* Li<sub>4</sub>BaAs<sub>2</sub> (R-3m), temperature: 300, doping: 20: r²SCAN n-type Fermi surface complexity factor N<sub>v</sub>*K* at 10²⁰ cm⁻³ and 300 K 3.6, thermoelectric power factor (PF) anisotropy ratio, best/worst axis, with electron doping optimized for the best axis (T = 300 K) 1.2, p-type Fermi surface complexity factor N<sub>v</sub>*K* at 10²⁰ cm⁻³ and 300 K 1.4, p-type PF_best/PF_worst at 300 K and the optimal doping for the best axis 1.8